compound & space group & functional & result \\
\hline
Zr$_{2}$SiN$_{3}$ & P$\bar{3}$m1 & MACE-MPA-0 (machine-learned potential) & isotropic shear modulus μ (Hill approximation) 93.38 GPa; E$_{VRH}$ 248.3 GPa; elastic tensor component C$_{11}$ 322.5 GPa; elastic tensor component C$_{12}$ 179.7 GPa; elastic tensor component C$_{13}$ 195.8 GPa; elastic tensor component C$_{33}$ 417.3 GPa \\
ZrTiSi$_{2}$ & Pmc2$_{1}$ & PET-OMat-S (machine-learned potential) & isotropic shear modulus μ (Hill approximation) 87.28 GPa; E$_{VRH}$ 216.9 GPa \\